* orthorhombic Ru$_{2}$EuC$_{2}$(111) surface [Fddd]: RPBE ΔE‡(CO* dissociation, RPBE) 2.05 eV, dissociative adsorption barrier of gas-phase CO (RPBE) 0.51 eV, RPBE energy of CO fragments coadsorbed on neighboring sites -0.41 eV, E$_{TS}$ for CO dissociation in RPBE 0.51 eV, ΔE$_{ads}$ of undissociated CO at the RPBE level -1.54 eV
* Th3Ni2B2C3 [I4/mmm], (001) surface: RPBE (remark: on the first side of (001), nearest to C and Th) ΔE‡(CO* dissociation, RPBE) 0.45 eV, RPBE energy of CO fragments coadsorbed on neighboring sites -1.51 eV